DFT results

* Y2PdAu(10-1) (P21/m, No. 11), top layer Au, then Y: r2SCAN directionally averaged tensile surface stress 0.6 N/m
* Ba3Sc(CO3)F7 (Cmcm), Mg on Sc's site: HSE06 acceptor level (0/−1) above Ev 1.25 eV, acceptor level (0/−1) below Ec 5.90 eV
* parawollastonite (CaSiO3), (001) surface, top layer O, then Ca and SiO, from the bulk band edges: HSE06 ionization potential (IP) 7.35 eV
* delta-GaSe (P63mc), self-trapped electron: r²SCAN+rVV10 (remark: no self-trapped carrier was found) polaron binding energy 0.00 eV
* Se2O5 (P21/c), F on O's site, site 4e at 0.21 0.61 0.88, in equilibrium with the phases into which the crystal would decompose: r²SCAN+rVV10 with HSE06 band edges (remark: further charges may be stable) formation energy E_f of the defect with charge +1 for a Fermi level at the top of the valence band -1.24 eV, formation energy E_f of the defect with charge -1 for a Fermi level at the top of the valence band 2.62 eV
* BaTeS3 (Pnma, No. 62), vacancy on the Te sublattice (V_Te), in the growth limit that most favours this defect: r²SCAN+rVV10 with HSE06 band edges formation energy E_f of the defect with charge +2 for a Fermi level at the top of the valence band -0.41 eV, formation energy E_f of the defect with charge +1 for a Fermi level at the top of the valence band -0.02 eV, formation energy E_f of the defect with charge 0 for a Fermi level at the top of the valence band 0.76 eV, formation energy E_f of the defect with charge -1 for a Fermi level at the top of the valence band 3.26 eV, formation energy E_f of the defect with charge -2 for a Fermi level at the top of the valence band 4.60 eV, formation energy E_f of the defect with charge -3 for a Fermi level at the top of the valence band 7.13 eV
* CaZn(CO3)2(10-14) (R-3, No. 148), top layer O, then O and C, from the bulk band edges: r2SCAN ionization potential (IP) 6.77 eV
* CrGeTe3 (R-3, No. 148), neutral vacancy on the Cr sublattice (V_Cr), μ_Cr at the Cr-rich limit: r²SCAN+rVV10 (remark: ends as Te on Cr's site beside a vacancy of Te) formation energy 3.10 eV
* Y2FeGaC (P4/mmm), (100) surface, ending in YFeC over YGa: r2SCAN WF 3.13 eV
* ordered MgSnAs1.5P0.5(001) (C2, No. 5), top layer a half layer of As, then Mg, from the bulk band edges: HSE06 CBM depth below vacuum 3.50 eV
* VWMo2(110) (Fm-3m, No. 225), top layer VWMo2, then VWMo2: r2SCAN WF 4.65 eV
* InP (F-43m), K migration by the interstitial mechanism, zinc-blende, charge +1: HSE06 barrier to long-range migration in three dimensions 1.28 eV